DFT results

Q: What does r2SCAN on HSE06 geometries give for an Al_Hf-Ta_Hf pair in monoclinic HfO2 (charge -1, spin 1/2, about C1 symmetry, nucleus: Hf with 7 O at 2.04 to 2.27 Å, 3.45 Å from the atom with the most spin)?
A: The spin density integrated over the atom's Voronoi cell is 0.009 electrons.